According to harmonic transition-state theory on optB88-vdW//rev-vdW-DF2, the bond scission of adsorbed CNH that gives CN* and H* on rhodium (111) (remark: the same calculation in rev-vdW-DF2 missed its lab check on barriers) has a log10 of the forward rate constant in s⁻¹ (200 °C) of 2.9, a log10 of the forward rate constant in s⁻¹ (300 °C) of 4.7, a log10 of the forward rate constant in s⁻¹ (400 °C) of 6.0 and a log10 of the backward rate constant in s⁻¹ (300 °C, per site at unit coverages) of 6.5.